DFT-r2SCAN gives ScIn in P4/mmm, #123 a formation energy per atom of -0.6 eV atom⁻¹. DFT-PBEsol predicts that CuV₂O₆ in P1̄, #2 has a modulus of rigidity (G) of 29 GPa and a Young's modulus of 70 GPa. Boltzmann equation in r²SCAN predicts that orthorhombic CaGe₂O₅ has a r2SCAN BTE coherent share of κ_lat at 300 K of 5.78 %, an anisotropy factor κ_lat(max)/κ_lat(min) at T = 300 K from the BTE with the r2SCAN meta-GGA of 1.55, a minimum principal component of κph(300 K) from the BTE at the r²SCAN level of 7.74 W/(m K), a r2SCAN average phonon linewidth-to-frequency ratio at 300 K of 1.3 % and an average lattice thermal conductivity at 300 K (r2SCAN) of 10.42 W/(m K). DFT-r2SCAN predicts that MgNi₄Zn₈ in I4/mmm, #139 has an intermediate principal plasma energy normalized to the largest of 1, a solar-weighted absorptance of a planar surface of 35 %, a visible light transmittance of a film 10 nm thick of 29 %, a Q_LSP (−ε′/ε″) at 633 nm of 0.13, a reflectance at 633 nm of 54 % and an absolute reflectance anisotropy between polarizations at 633 nm of 10 points. r²SCANh gives MgCdGe₂P₄ in I4̄, #82 a calculated Eg (direct) of 2.24 eV, a bandgap calculated with spin–orbit coupling (SOC) of 2.23 eV, a ρ_calc of 3.81 g cm⁻³ and an energy above the convex hull of competing phases of -1 meV atom⁻¹. r²SCAN, of the electrons alone, at long wavelengths predicts that Ga2Si2O7 in C2/c has an optical birefringence of 0.052 and a n of 1.730. DFT-r2SCAN gives ZnSc6S4 in C2/m a B0 of 84 GPa. DFT-r2SCAN gives the InV₂O₆(112̄) surface in C2/m, #12 (remark: may be polar) an E_surf of 0.9 J/m^2. r²SCAN+U gives LuTiO₃ perovskite a Λ50 (r2SCAN+U phonon BTE, 300 K) of 31.9 nm, a r2SCAN+U BTE 4ph share of heat-carrying phonon scattering at T = 300 K of 9.0 % and a fraction of bulk lattice thermal conductivity retained at a grain size of 50 nm (300 K, r2SCAN+U) of 62.8 %. r²SCAN+rVV10 gives chalcopyrite GaAlAs2 in I-42d a frequency of the lowest Γ-point optical mode of 89 1/cm and a highest zone-centre vibrational frequency including the LO shift of 381 1/cm. strained cells' levels (r²SCAN, without spin-orbit coupling) predicts that Ag₂Ga₂TeS₃ in C2, #5 (temperature: 600, bands: hse06, carriers: holes, doping: 19) has a DP constant for holes of 2.3 eV. DFT-r2SCAN gives Sr4RhPt in C2/c a modulus of rigidity (G) of 13 GPa and a Young's modulus of 35 GPa. Meep, on r²SCAN gives Pt2Cu in Pnma a wire-grid polarizer extinction ratio at 365 nm of 24.3 dB and a wire-grid polarizer transmittance at 365 nm of 68 %. r²SCAN+rVV10 predicts that the Th₂Rh₂Cd(310) surface in P4/mbm, #127 has an E_vac − EF of 3.6 eV. DFT-PBEsol predicts that the Zr₅Sb₃S(0001) surface in P6₃/mcm, #193 has an E_surf of 1.4 J/m^2. DFT-r2SCAN gives Zr₈C₃N₂ in R3̄m, #166 a width of the hyperbolic energy window of 0.00 eV, a CIE 1976 a,b chroma of 8, a lightness L* of 75, an a* of 3, a b* value of 7 and a lowest plasma energy Ep over electric-field directions of 2.47 eV.